Simulation summary

Calculations on a neutral Te vacancy in Ag2ZrTe3 [C2/m] (Te-rich) with r²SCAN+rVV10 yield a formation enthalpy of 2.3 eV.